Calculated properties

| Formula | Space group | Theory | Result |
|---|---|---|---|
| La₃IrAl₃Si₂ | No. 189 | r²SCAN | bare intraband plasma frequency ħω_p 2.55 eV; unscreened plasma energy (minimum over polarisation directions) 2.27 eV; lowest plasmon energy 14.06 eV; absorptance averaged over the solar spectrum in the opaque limit 49 %; T_vis of a 10 nm film 19 %; hyperbolic bandwidth 0.03 eV |
| Ag₂Bi | No. 227 | r²SCAN | bare intraband plasma frequency ħω_p 5.42 eV; lowest plasmon energy 11.71 eV; plasmonic quality factor −ε1/ε2 at 633 nm 0.29; absorptance averaged over the solar spectrum in the opaque limit 35 %; T_vis of a 10 nm film 17 %; absorptive part ε2 of the interband dielectric function averaged from 800 to 2500 nm 33 |
| Ca3YMg4 | P4/mmm | r²SCAN | bare intraband plasma frequency ħω_p 4.39 eV; unscreened plasma energy (minimum over polarisation directions) 3.93 eV; lowest plasmon energy 10.20 eV; plasmonic quality factor −ε1/ε2 at 633 nm 0.59; absorptance averaged over the solar spectrum in the opaque limit 35 %; T_vis of a 10 nm film 41 % |
| Y₄Ru₃Cu | No. 123 | r²SCAN | bare intraband plasma frequency ħω_p 4.42 eV; unscreened plasma energy (minimum over polarisation directions) 4.18 eV; lowest plasmon energy 11.50 eV; plasmonic quality factor −ε1/ε2 at 633 nm 0.23; absorptance averaged over the solar spectrum in the opaque limit 41 %; T_vis of a 10 nm film 31 % |
| Sc₂MgZn₁₆ | No. 160 | r²SCAN | bare intraband plasma frequency ħω_p 4.14 eV; unscreened plasma energy (minimum over polarisation directions) 4.07 eV; lowest plasmon energy 12.69 eV; absorptance averaged over the solar spectrum in the opaque limit 36 %; T_vis of a 10 nm film 14 %; hyperbolic bandwidth 0.00 eV |
| La6Ru2PdBr3 | C2/m | r²SCAN+rVV10 | bare intraband plasma frequency ħω_p 2.36 eV; unscreened plasma energy (minimum over polarisation directions) 0.77 eV; lowest plasmon energy 10.42 eV; absorptance averaged over the solar spectrum in the opaque limit 58 %; T_vis of a 10 nm film 40 %; hyperbolic bandwidth 0.01 eV |
| Sr₄SnBi | No. 123 | r²SCAN | bare intraband plasma frequency ħω_p 2.27 eV; lowest plasmon energy 0.75 eV; photon-energy span of the clear window above the plasmon 0.55 eV; absorptance averaged over the solar spectrum in the opaque limit 69 %; T_vis of a 10 nm film 47 %; hyperbolic bandwidth 0.00 eV |
| Sr2NiPt3Ga4 | P-4m2 | r²SCAN | bare intraband plasma frequency ħω_p 4.41 eV; unscreened plasma energy (minimum over polarisation directions) 3.11 eV; lowest plasmon energy 13.00 eV; plasmonic quality factor −ε1/ε2 at 633 nm 0.66; absorptance averaged over the solar spectrum in the opaque limit 33 %; T_vis of a 10 nm film 32 % |
| La₃CuN | No. 127 | r²SCAN+rVV10 | bare intraband plasma frequency ħω_p 3.23 eV; unscreened plasma energy (minimum over polarisation directions) 2.75 eV; lowest plasmon energy 6.82 eV; plasmonic quality factor −ε1/ε2 at 633 nm 0.41; absorptance averaged over the solar spectrum in the opaque limit 43 %; T_vis of a 10 nm film 38 % |
| Ti₄Rh₃ | No. 148 | r²SCAN | bare intraband plasma frequency ħω_p 2.92 eV; unscreened plasma energy (minimum over polarisation directions) 2.67 eV; lowest plasmon energy 10.64 eV; plasmonic quality factor −ε1/ε2 at 633 nm 0.40; absorptance averaged over the solar spectrum in the opaque limit 37 %; T_vis of a 10 nm film 27 % |
| YPd3Ge2 | P63/mmc | r²SCAN | bare intraband plasma frequency ħω_p 5.30 eV; unscreened plasma energy (minimum over polarisation directions) 3.18 eV; lowest plasmon energy 14.18 eV; plasmonic quality factor −ε1/ε2 at 633 nm 0.64; absorptance averaged over the solar spectrum in the opaque limit 35 %; T_vis of a 10 nm film 40 % |
| CoIrZnGe | No. 216 | r²SCAN | bare intraband plasma frequency ħω_p 4.92 eV; lowest plasmon energy 19.98 eV; plasmonic quality factor −ε1/ε2 at 633 nm 0.18; absorptance averaged over the solar spectrum in the opaque limit 43 %; T_vis of a 10 nm film 25 %; absorptive part ε2 of the interband dielectric function averaged from 800 to 2500 nm 23 |
| Y2ZnIn | P4/mmm | r²SCAN | bare intraband plasma frequency ħω_p 3.62 eV; unscreened plasma energy (minimum over polarisation directions) 3.36 eV; lowest plasmon energy 12.64 eV; plasmonic quality factor −ε1/ε2 at 633 nm 0.00; absorptance averaged over the solar spectrum in the opaque limit 45 %; T_vis of a 10 nm film 21 % |
| BaAu₄In₃ | No. 123 | r²SCAN | bare intraband plasma frequency ħω_p 5.11 eV; unscreened plasma energy (minimum over polarisation directions) 4.02 eV; lowest plasmon energy 9.64 eV; plasmonic quality factor −ε1/ε2 at 633 nm 1.1; absorptance averaged over the solar spectrum in the opaque limit 27 %; T_vis of a 10 nm film 25 % |
| Ti₄SnSbN₂ | No. 187 | r²SCAN | bare intraband plasma frequency ħω_p 4.61 eV; unscreened plasma energy (minimum over polarisation directions) 2.99 eV; lowest plasmon energy 15.78 eV; plasmonic quality factor −ε1/ε2 at 633 nm 0.10; absorptance averaged over the solar spectrum in the opaque limit 41 %; T_vis of a 10 nm film 26 % |
| HoAu₂Si₂ | No. 139 | r²SCAN | bare intraband plasma frequency ħω_p 5.04 eV; unscreened plasma energy (minimum over polarisation directions) 4.96 eV; lowest plasmon energy 15.49 eV; absorptance averaged over the solar spectrum in the opaque limit 45 %; T_vis of a 10 nm film 24 %; hyperbolic bandwidth 0.00 eV |
| Ca2Pt3GaAl4 | P-4m2 | r²SCAN | bare intraband plasma frequency ħω_p 5.23 eV; unscreened plasma energy (minimum over polarisation directions) 3.63 eV; lowest plasmon energy 14.37 eV; plasmonic quality factor −ε1/ε2 at 633 nm 0.73; absorptance averaged over the solar spectrum in the opaque limit 30 %; T_vis of a 10 nm film 28 % |
| ScMgZn₂ | No. 63 | r²SCAN | bare intraband plasma frequency ħω_p 4.61 eV; unscreened plasma energy (minimum over polarisation directions) 3.89 eV; lowest plasmon energy 13.19 eV; plasmonic quality factor −ε1/ε2 at 633 nm 0.37; absorptance averaged over the solar spectrum in the opaque limit 38 %; T_vis of a 10 nm film 31 % |
| EuCoOSe | No. 186 | r²SCAN | bare intraband plasma frequency ħω_p 0.52 eV; lowest plasmon energy 13.56 eV; absorptance averaged over the solar spectrum in the opaque limit 78 %; T_vis of a 10 nm film 80 %; hyperbolic bandwidth 0.00 eV; absorptive part ε2 of the interband dielectric function averaged from 800 to 2500 nm 8.3 |
| Ti2TaIn | P4/mmm | r²SCAN | bare intraband plasma frequency ħω_p 3.31 eV; unscreened plasma energy (minimum over polarisation directions) 1.97 eV; lowest plasmon energy 17.22 eV; absorptance averaged over the solar spectrum in the opaque limit 46 %; T_vis of a 10 nm film 20 %; hyperbolic bandwidth 0.00 eV |
| LaGaAl₂ | No. 40 | r²SCAN | bare intraband plasma frequency ħω_p 3.56 eV; unscreened plasma energy (minimum over polarisation directions) 2.68 eV; lowest plasmon energy 13.35 eV; plasmonic quality factor −ε1/ε2 at 633 nm 0.30; absorptance averaged over the solar spectrum in the opaque limit 38 %; T_vis of a 10 nm film 18 % |
| PaPtBe | No. 194 | r²SCAN | bare intraband plasma frequency ħω_p 3.52 eV; unscreened plasma energy (minimum over polarisation directions) 2.40 eV; lowest plasmon energy 14.42 eV; plasmonic quality factor −ε1/ε2 at 633 nm 0.06; absorptance averaged over the solar spectrum in the opaque limit 43 %; T_vis of a 10 nm film 23 % |
| MgIn₂Bi | No. 123 | r²SCAN+rVV10 | bare intraband plasma frequency ħω_p 7.66 eV; lowest plasmon energy 11.73 eV; plasmonic quality factor −ε1/ε2 at 633 nm 0.67; absorptance averaged over the solar spectrum in the opaque limit 23 %; T_vis of a 10 nm film 14 %; hyperbolic bandwidth 0.00 eV |
| YbPdAl | No. 62 | r²SCAN | bare intraband plasma frequency ħω_p 3.25 eV; unscreened plasma energy (minimum over polarisation directions) 1.90 eV; lowest plasmon energy 14.29 eV; plasmonic quality factor −ε1/ε2 at 633 nm 0.23; absorptance averaged over the solar spectrum in the opaque limit 35 %; T_vis of a 10 nm film 26 % |